Calculated properties

With r2SCAN+rVV10, we obtain for the band of the Si-O stretch of OH bonded to Si (mixed with the motion of the slab's own bonds; one mode per cell) at the reacting site after the step O-MoCl3(OH)* + H2O → O-MoCl2(OH)2* + HCl (earlier: MoCl5 binds at O-H and loses Cl as HCl, then H2O replaces the grafted group's Cl with OH, releasing HCl) on hydroxylated α-cristobalite SiO₂(101) (single silanols, 4.9 OH/nm²) (A_cell = 1.6 nm²) (remark: such values missed their lab check in r2SCAN+rVV10; the product may have lower forms) a harmonic wavenumber of 930 cm-1 and a harmonic wavenumber with D in place of H of 941 cm-1.